First-principles data

DFT (PBEsol) predicts that the (11-20) surface of CoAg (P-6m2) (9.3 Å film) has a net moment of 0.86 μB/atom.
In experiments on FePd (disordered fcc, Fm-3m), the saturation moment per atom is 1.5 μB (298 K, atomically disordered). DFT (PBEsol) gives L10 FePd (P4/mmm) a net moment of 1.61 μB/atom.
r2SCAN+rVV10 gives a film, in (001) orientation, of chromium dioxide (about 7 Å thick, with S for the outermost O) a net moment of 0.67 μB/atom.
DFT (PBE) predicts that tetragonal VNbO₄ (I4₁md, No. 109) has a net moment of 0.33 μB/atom.
DFT (PBE) gives a tetragonal MnGaGe(100) slab (P4/nmm, No. 129) (5.9 Å film) a net moment of 0.96 μB/atom.
DFT (PBEsol) predicts that Mn2ZrSnO6 (R3) (remark: not the ground state) has a net moment of 1.00 μB/atom.
DFT (LDA) predicts that an ε-iron monosilicide(001) slab (P2₁3, No. 198) (8.8 Å film) has a net moment of 0.25 μB/atom.
DFT (PBEsol) predicts that a cubic europium hexaboride(110) slab (Pm-3m, No. 221) (14.6 Å film) has a net moment of 0.96 μB/atom.
DFT (PBE) gives a tetragonal FeNi₃ZnAl₃(110) slab (P4mm, No. 99) (4.1 Å film) a net moment of 0.30 μB/atom.
DFT (r2SCAN) gives orthorhombic LiCu₂F₅ (Cmcm, No. 63) a net moment of 0.25 μB/atom.
DFT (PBE) gives monoclinic CrMnAlSb (P2₁, No. 4) a net moment of 0.77 μB/atom.
DFT (PBEsol) predicts that a trigonal MnPdTe₂(11-20) slab (P-3m1, No. 164) (6.2 Å film) has a net moment of 0.82 μB/atom.
DFT (r2SCAN) predicts that a L12 FePd₃(111) slab (9.0 Å film) has a net moment of 1.09 μB/atom.
DFT (PBE) predicts that a C14 TaCo₂(10-10) slab (8.3 Å film) has a net moment of 0.17 μB/atom.
DFT (PBEsol) gives an orthorhombic RuCoAl(001) slab (Cmcm, No. 63) (10.6 Å film) a net moment of 0.69 μB/atom.
DFT (PBEsol) gives the (110) surface of CoCu2 (I4/mmm) (5.2 Å film) a net moment of 0.59 μB/atom.
DFT (r2SCAN) predicts that a full-Heusler MnNi₂Sn(110) slab (6.3 Å film) has a net moment of 1.19 μB/atom.
rSCAN predicts that a trigonal FeCo₂(0001) slab (P-3m1, No. 164) (18.5 Å film) has a net moment of 2.15 μB/atom.
PW91 predicts that a (10-10) film of Fe2Ni (about 10 Å thick ({211} on the underlying cubic axes)) has a net moment of 2.01 μB/atom.
DFT (LDA) gives a rhombohedral CoPt(11-20) slab (R-3m, No. 166) (5.3 Å film) a net moment of 1.13 μB/atom.
DFT (LDA) gives orthorhombic CoNi₃B₂ (Fmm2, No. 42) a net moment of 0.09 μB/atom.
DFT (r2SCAN) gives orthorhombic Sr₂Fe₄P₃Br₃ (Amm2, No. 38) a net moment of 1.00 μB/atom.
hybrid DFT (HSE06) predicts that a film, in (100) orientation, of WRuO₄ (about 10 Å thick ({110} on the underlying tetragonal axes), with S for the outermost O) has a net moment of 0.21 μB/atom.
DFT (PBEsol) gives SrMnO3 (P63/mmc) (remark: not the ground state) a net moment of 0.60 μB/atom.
DFT (PBEsol) predicts that the (110) surface of PtNi3 (P4/mmm) (3.7 Å film) has a net moment of 0.65 μB/atom.
WC gives a film, in (10-10) orientation, of manganese bismuth (about 11 Å thick, with As for the outermost Bi) a net moment of 1.78 μB/atom.
DFT (PBEsol) gives a L21 Co₂FeSi(110) slab (7.8 Å film) a net moment of 1.24 μB/atom.
rev-vdW-DF2 predicts that a two-dimensional structure of orthorhombic CrTaTe₄ (Pmn2₁, No. 31) (2 layers) has a net moment of 0.46 μB/atom.
In the lab, Fe0.6Ni0.4 (alloy, Fm-3m) shows a saturation moment per atom of 1.82 μB. DFT (PBE) predicts that monoclinic Fe₃Ni₂ (C2/m, No. 12) has a net moment of 1.82 μB/atom.
DFT (PBE) gives orthorhombic NiCuO₄ (Imma, No. 74) a net moment of 0.14 μB/atom.
DFT (LDA) predicts that the (001) surface of NiWO4 (P2/c) (4.9 Å film) (remark: doubtful) has a net moment of 0.33 μB/atom.
DFT (LDA) gives a film, in (100) orientation, of Pt₂Ni₃ (about 8 Å thick ({211} on the underlying cubic axes), with Pd for the outermost Pt) a net moment of 0.57 μB/atom.